{"formula": "rearranged form of bare monoclinic HfO2(001), then modified (added HCl: 0.9 per nm²)", "case": "recoil ejection of H from the surface, outermost H coordinated to 1 O of the surface, kicked straight out along the normal, lateral cell area 1.06 nm², 0 K", "xc": "r2SCAN molecular dynamics", "remark": "not checked against measurements", "outward kinetic energy left to the H once it has escaped (estimated after a recoil of 5.566 eV) [eV]": 0.14, "outward kinetic energy left to the H once it has escaped (estimated after a recoil of 7.735 eV) [eV]": 2.36}
{"formula": "rearranged NH₂- and NH-terminated amorphous Si₃N₄ surface at an adsorbed HF coverage of 3.4 nm⁻²", "case": "simulation cell with a 1.16 nm² cross-section parallel to the surface", "xc": "r2SCAN+rVV10", "remark": "a rebuilt layer, which a real surface needn't reach; from a provisional projection; one patch of a glass that a learned potential made; the starting surface has a lower form", "mean ICOHP of the intact back bonds to N before the modification (lifted surface Si bonded to 1 F of the added atoms) [eV]": -8.01, "mean ICOHP of the intact back bonds to N after the modification (lifted surface Si bonded to 1 F of the added atoms) [eV]": -8.13}
{"formula": "non-crystalline In–Ga–Zn oxide with [In]:[Ga]:[Zn] = 1:3:2", "case": "O atom (bonded to 1 In and 2 Ga; 2.78 Å from the defect) at an O vacancy (charge 0; the missing O was bonded to 2 In and 1 Ga; nearest metals In at 1.3 Å, In at 1.8 Å, Ga at 2.9 Å, Zn at 3.3 Å and Zn at 3.5 Å)", "xc": "LAK on r2SCAN geometries", "remark": "such values missed their lab check; a learned potential made the glass", "quadrupole coupling C_Q of ¹⁷O [MHz]": 5.35}
{"formula": "layered hexagonal GaN co-doped with 25 cat% Mg and 25 cat% Ge, held flat", "case": "no applied stress, one SQS realization with cell contents Ga₂₄Mg₁₂Ge₁₂N₄₈", "xc": "DFT (r2SCAN)", "remark": "not checked against measurements", "energy relative to the wurtzite phase [meV per formula unit]": 386.9}
{"formula": "Ag diffusion along the coincidence interface of Cu(111) with two sheets of graphene", "case": "near-coincidence match of 12:13 surface cells, in-plane rotation 16.1°, misfit accommodated by straining graphene -1.5% and -1.5%", "xc": "r2SCAN+rVV10", "remark": "the same calculation in r2SCAN missed its lab check; an idealized interface", "segregation energy from its most stable site in bulk Cu (negative if bound) [eV]": -0.55}
{"formula": "Ag at the Σ7 (0001) twist grain boundary in hcp Ru", "case": "solute coverage of one atom per 1.33 nm²", "xc": "RPBE", "remark": "only its sign in r2SCAN was checked against measurements", "Rice-Wang change in the work of separation per solute atom (negative if embrittling) (solute at its most stable site on either fracture surface) [eV]": -1.39}
{"formula": "gaseous Mg(OH)(OtBu)", "case": "name: (tert-butoxo)(hydroxo)magnesium", "xc": "binary-encounter-Bethe (BEB) theory on G0W0 levels//ωB97X-D3(BJ)", "remark": "not checked against measurements", "total electron-impact ionization cross section at 10 eV [Å²]": 0.0800, "total electron-impact ionization cross section at 12 eV [Å²]": 0.647, "total electron-impact ionization cross section at 15 eV [Å²]": 2.57, "total electron-impact ionization cross section at 20 eV [Å²]": 6.72, "total electron-impact ionization cross section at 30 eV [Å²]": 12.6, "total electron-impact ionization cross section at 50 eV [Å²]": 17.4}
{"formula": "sphalerite (zinc sulphide)", "case": "Si substitutional on S", "xc": "hybrid DFT (HSE06)", "remark": "the host's gap may be too narrow", "transition level above valence band (+4/+2) [eV]": 0.59, "transition level below conduction band (+4/+2) [eV]": 2.79, "transition level above valence band (0/-1) [eV]": 1.87, "transition level below conduction band (0/-1) [eV]": 1.51, "transition level above valence band (-1/-2) [eV]": 2.61, "transition level below conduction band (-1/-2) [eV]": 0.77}
{"formula": "wet chemical oxidation of the Si-Si bond of Si(SiH₃)F₂-SiH₃ (Si cluster model) with aqueous H₂O₂", "case": "2 extra explicit H2O, [etchant] = 1 M, multistep oxidation pathway", "xc": "LC-ωPBE-D3(BJ)/SMD//B3LYP-D4", "remark": "this method missed its lab check; the change with temperature is unreliable", "log10 of the Eyring rate per bond in s⁻¹ (80 °C, 1 mol/L of etchant)": 0.0}
{"formula": "non-crystalline In–Ga–Zn oxide with [In]:[Ga]:[Zn] = 2:1:3", "case": "In atom (with a share of the trapped electrons; neighbours O at 2.07, 2.24, 2.24 and 2.61 Å; nearest metal Zn at 2.80 Å; 2.66 Å from the defect) at interstitial H (charge -1; as a hydroxyl; nearest metals Zn at 2.5 Å, In at 2.7 Å, Zn at 2.7 Å, Zn at 2.8 Å and In at 3.1 Å)", "xc": "LAK on r2SCAN geometries", "remark": "such values missed their lab check, which had only other elements; a learned potential made the glass; metals trap two of the electrons, and in HSE06 such forms are almost never as stable as charge +1; includes a lasting rearrangement of the glass", "quadrupole coupling C_Q of ¹¹⁵In [MHz]": -397, "field-gradient asymmetry η": 0.12}
{"formula": "rutile TiO₂ supercell of 16 formula units containing 1 titanium vacancy and 2 W substituting for Ti", "case": "lowest-energy arrangement found, fully relaxed cell, space group Fmm2, axes of the ideal rutile cell with a ≤ b", "xc": "DFT-PBEsol", "remark": "not checked against measurements", "lattice constant a [Å]": 4.618, "lattice constant b [Å]": 4.618, "lattice constant c [Å]": 2.937, "volume per formula unit [Å³]": 31.31, "largest deviation of a cell angle from 90° [degrees]": 0.4}
{"formula": "regular Si–O bond in the interfacial region of Si₄O₅N₂ on Si(001)", "case": "1.4 Å into the amorphous Si4O5N2 from interface 1, total charge 0, reaction: among the atoms of Si-O + HF, a step that breaks F-H and forms Si-F and O-H", "xc": "HISS", "remark": "one path at one site in one model; a more direct path may be much lower; not checked against measurements", "forward barrier [eV]": 1.86, "reverse barrier [eV]": 1.38}
{"formula": "hydroxyl-terminated α-Al₂O₃(0001) (15.3 μ-OH/nm²)", "case": "band of the O-H stretch of OH bonded to two Al (one mode per cell) at the reacting site before the step O-SiMe3* + TiCl4 → O-TiCl3* + SiMe3Cl (earlier: SiMe3(NMe2) binds at O-H and loses NMe2 as HNMe2), cell covering 1.4 square nanometres", "xc": "r2SCAN+rVV10", "remark": "not checked against measurements", "infrared intensity (per cell, field normal to the surface) [km/mol]": 5.1}
{"formula": "V_O near the HfO₂/Si(001) interface", "case": "6.5 Å from the upper (001) face of Si, interface 1, into amorphous HfO₂", "xc": "HISS", "remark": "one site in one model; shallow levels aren't counted; a lower structure may be missing", "stable charge with the Fermi level at the VBM of Si [e]": 2, "stable charge with the Fermi level at the CBM of Si [e]": 1}
{"formula": "oxygen-vacancy–nitrogen complex near the interface of an amorphous HfO₂ film on amorphous SiO₂", "case": "a-HfO₂ side of interface 1, d = 2.0 Å", "xc": "DFT (r2SCAN)", "remark": "one site in one model; a nearby site is lower; a lower state of another sort isn't counted; not checked against measurements", "binding energy (positive if bound) relative to a free N atom (charge +1 before and after) [eV]": 4.07}
{"formula": "4H-silicon carbide", "case": "Si vacancy complexed with an Al substitutional on Si, Si(h) and Si(k) sites, total magnetization 3 μ_B (q = -2) and 2 μ_B (q = -3)", "xc": "r2SCAN + one-dimensional multiphonon theory with HSE06 coupling", "remark": "the spin is unsure; the pair isn't bound at some charges; such values missed their lab check badly, and real capture can be far faster", "direct multiphonon capture cross-section at 300 K (electron capture at charge -2) [cm²]": 3.2e-20}
{"formula": "otherwise bare AlN(101̄0)", "case": "reaction Ga(CH3)3(g) + NH2* → NH(Ga(CH3)2)* + CH4(g) (exchange with a surface group; the two bonds swap partners) at a surface Al atom, neighbouring N site occupied by H, cell area 1.23 nm²", "xc": "transition-state theory on RPBE//r2SCAN+rVV10", "remark": "not checked against measurements; other bonds change too; the reference surface relaxed to a lower form; the surface rearranged as it relaxed", "log10 of the rate of crossing the barrier in s⁻¹ (from the gas at 1 Torr, per free site, 1100 °C)": -1.5, "log10 of the rate of crossing the barrier in s⁻¹ (from the gas at 1 Torr, per free site, 1350 °C)": -1.3, "log10 of the rate of crossing the barrier in s⁻¹ (from the gas at 1 Torr, per free site, 1600 °C)": -1.1}
{"formula": "regular Si-Si bond with added H and OH near the interface of SiO2 on Si0.5Ge0.5(001) strained to Si", "case": "1.6 Å from interface 1 on the Si₀.₅Ge₀.₅ side", "xc": "hybrid DFT (HSE06)", "remark": "one site in one model; one charge is only metastable; a lower structure may be missing; its depth differs with its charge; this method missed its lab check", "transition level above valence band of Si0.5Ge0.5 (+2/0) [eV]": -0.54}
{"formula": "Si(100)-p(2×2) (clean, buckled dimers)", "case": "Si atom (in C4H12NSi; bonded to 2 H and N, and to Si of the surface) of reacted SiH2(NEt2)2 (split into C4H12NSi (on Si) and C4H10N (on Si)), adsorbed at a surface density of 0.42 × 10¹⁴ per cm²", "xc": "PBEsol ΔSCF on r2SCAN+rVV10 geometries", "remark": "not checked against measurements; other products may be lower", "core-level Si 2p3/2 binding-energy shift (relative to Si bonded to 2 H and 2 N in gaseous SiH2(NEt2)2) [eV]": -0.01}
{"formula": "non-crystalline In–Ga–Zn oxide with [In]:[Ga]:[Zn] = 1:4:1", "case": "O atom (neighbours Ga at 1.86 Å (which has 4 O), Ga at 1.94 Å (5 O), Zn at 2.05 Å (4 O), Zn at 2.17 Å (4 O); 2.48 Å from the defect) at an O vacancy holding one H (charge -1; as H on metal; the missing O was bonded to 3 Ga and 1 Zn; nearest metals Ga at 1.5 Å, Ga at 1.8 Å, Zn at 2.2 Å, Ga at 2.4 Å and Zn at 3.4 Å)", "xc": "LAK on r2SCAN geometries", "remark": "such values missed their lab check; a learned potential made the glass; it may ionize in a larger cell; metals trap two of the electrons, and in HSE06 such forms are almost never as stable as charge +1", "quadrupole coupling C_Q of ¹⁷O [MHz]": -3.01, "field-gradient asymmetry η": 0.43}
{"formula": "α-cristobalite SiO2(101) with 4.9 single silanols per nm²", "case": "band of the skeletal bend at C bonded to three C and Hf (mixed with the skeletal bend at CH bonded to two C and Hf; 2 modes per cell) at the reacting site after the step O-H* + Hf(MeCp)2Me(OMe) → O-Hf(MeCp)2Me* + MeOH, 1.6 nm² cell", "xc": "DFT-PBEsol", "remark": "not checked against measurements; the product may have lower forms", "infrared intensity (per cell, field normal to the surface) [km/mol]": 1.9}
{"formula": "amorphous Ga-Zn-O with Ga:Zn = 1:2", "case": "O atom (bonded to 1 Ga and 2 Zn at 1.84 to 2.01 Å), quenched structure 7, no defects", "xc": "DFT (r2SCAN)", "remark": "such values missed their lab check; a learned potential made the glass", "quadrupole coupling C_Q of ¹⁷O [MHz]": -3.80, "field-gradient asymmetry η": 0.55}
{"formula": "hydroxylated anatase TiO₂(001) surface (4.7 terminal OH/nm²)", "case": "C atom (bonded to 3 H and C) of intact adsorbed EtCOOH, adsorbed at a surface density of 0.78 × 10¹⁴ per cm²", "xc": "PBEsol ΔSCF on r2SCAN+rVV10 geometries", "remark": "not checked against measurements; the real surface's full reconstruction is left out", "core-level C 1s binding-energy shift (relative to C bonded to 3 H and C in gaseous EtCOOH) [eV]": -0.67}
{"formula": "ordered Ga₀.₂₅Al₀.₇₅P", "sg": "#215", "case": "Ca substitutional on Al, alloy with an ordered atomic arrangement", "xc": "r2SCAN with HSE06 band edges", "remark": "a further charge may be stable; this method missed its lab check", "highest stable charge [e]": 0.00, "lowest stable charge [e]": -1}
{"formula": "amorphous In-Zn-O with In:Zn = 1:2", "case": "O atom (neighbours Zn at 1.94 Å (which has 4 O), Zn at 1.96 Å (3 O), In at 2.26 Å (5 O), In at 2.32 Å (6 O); 2.61 Å from the defect) at an O vacancy holding one H (charge +1; as H on metal; the missing O was bonded to 4 Zn; nearest metals Zn at 1.9 Å, Zn at 1.9 Å, Zn at 2.0 Å, Zn at 2.5 Å and Zn at 3.5 Å)", "xc": "LAK on r2SCAN geometries", "remark": "such values missed their lab check; a learned potential made the glass", "quadrupole coupling C_Q of ¹⁷O [MHz]": -1.44, "field-gradient asymmetry η": 0.36}
{"formula": "gaseous RhF", "case": "name: rhodium monofluoride", "xc": "binary-encounter-Bethe (BEB) theory on G0W0 levels//ωB97X-D3(BJ)", "remark": "not checked against measurements", "total electron-impact ionization cross section at 10 eV [Å²]": 0.142, "total electron-impact ionization cross section at 12 eV [Å²]": 0.743, "total electron-impact ionization cross section at 15 eV [Å²]": 1.89, "total electron-impact ionization cross section at 20 eV [Å²]": 3.64, "total electron-impact ionization cross section at 30 eV [Å²]": 5.82, "total electron-impact ionization cross section at 50 eV [Å²]": 7.63}
{"formula": "polar orthorhombic (Pca21) HfO2 with Y on 6.25% of the cation sites and compensating vacancies on 1.56% of the O sites", "case": "(001) film at +2% biaxial strain, one quasi-random Hf30Y2O63 cell, uniform polarization reversal with oxygen crossing the cation planes, through Pbcm", "xc": "r2SCAN+rVV10", "volume per cation site (at the transition state) [Å³]": 33.35, "theoretical band gap (at the transition state) [eV]": 3.6}
{"formula": "CH₃ adsorbate on Al-terminated Al₃Ti(110) bearing 6.4 I atoms nm⁻²", "case": "1.4 nm² of surface per periodic cell", "xc": "RPBE//rev-vdW-DF2", "remark": "the same calculation in rev-vdW-DF2 missed its lab check on clean surfaces; an adsorbed state may be short-lived; the layer has a lower arrangement that the search missed", "adsorption energy (negative if bound) [eV]": -0.48}
{"formula": "SiGe (F-43m) with Be on 1.56% of the Ge sites (3.7×10²⁰ cm⁻³)", "case": "ordered alloy, periodic array of neutral dopants, at the undoped r2SCAN lattice", "xc": "DFT (r2SCAN)", "remark": "the same calculation in HSE06 missed its lab check", "change from spin-orbit coupling in the optical effective mass (undoped host with as many holes in rigid bands) [%]": 8}
{"formula": "Si0.5Ge0.5(100), with OH on each dimer's Si and H on its Ge, on alternate sides of the row", "case": "etch step (*GeH)(*Si)2Si(OH) + H2O(g) → (*GeH)(*Si)Si(OH)2 + *SiH (H2O breaking the Si-Si back bond), at a site where one Si atom starts bonded to O at 1.66, Si at 2.35, Si at 2.37, Ge at 2.47 Å, 1.22 nm² cell", "xc": "ωB97M-V//r2SCAN+rVV10", "remark": "r2SCAN+rVV10 missed its lab check on barriers; one random arrangement of the alloy", "activation barrier (from the adsorbed state) [eV]": 1.70, "transition-state energy (relative to the separated reactants) [eV]": 1.08, "reverse barrier [eV]": 1.74}
{"formula": "atomic Rh adsorbed on Al/Rh-terminated RhAl(110) precovered with 4.0 Al(CH3) per nm²", "case": "1.01 nm² of surface per periodic cell", "xc": "rev-vdW-DF2", "remark": "this method missed its lab check on clean surfaces", "formation energy (against Rh(s)) [eV]": -0.52, "change in adsorption energy from the clean surface (positive if weaker) [eV]": -1.55}
{"formula": "ordered Hf₀.₅Zr₀.₅O₂", "sg": "#7", "case": "Sc substitutional on Hf complexed with a N substitutional on O, polar orthorhombic phase, Hf and Zr in alternate (001) planes, charge +1, spin 1/2, on the O site with 2 Hf and 1 Zr at a mean 2.11 Å, about C1 symmetry, nucleus: N with 1 O at 1.39 Å, 1 Sc at 2.08 Å and 1 Zr at 2.21 Å, part of the defect and with the most spin", "xc": "hybrid DFT (HSE06)", "isotropic ¹⁴N hyperfine coupling a [MHz]": 29.0, "axial ¹⁴N hyperfine coupling b (A∥ = a + 2b) [MHz]": 39.7, "quadrupole coupling eQVzz/h of ¹⁴N [MHz]": -7.28, "field-gradient asymmetry η": 0.49, "net spin on the atom (in its Voronoi cell) [electrons]": 0.777, "net s spin on the atom (in its PAW sphere) [electrons]": 0.020}